Calculated properties

Crystal & System & Method & Remark & Difference in log10 uptake rate between Si$_3$N$_4$ and SiO$_2$ (150 °C, first minus second) & Difference in log10 uptake rate between Si$_3$N$_4$ and SiO$_2$ (250 °C, first minus second) & Difference in log10 uptake rate between Si$_3$N$_4$ and SiO$_2$ (350 °C, first minus second) \\
\hline
a-Si$_3$N$_4$ (4.3 NH$_2$/nm², 4.3 NH/nm²) vs. a-SiO$_2$ (4.1 OH/nm²) & initial uptake of dichlorobis(cyclopentadienyl)hafnium with no inhibitor, precursor pressure of 10 Pa & transition-state theory on rev-vdW-DF2//r2SCAN+rVV10 (no better than guessing on published processes) & this method missed its lab check on sticking probabilities; first steps on ideal surfaces, not a film's selectivity; one patch of a glass that a learned potential made; the reference surface relaxed to a lower form; the slab has a lower form; this approach missed its lab check on selectivity; uptake on SiO2 may be too low & -4.2 & -2.8 & -2.1 \\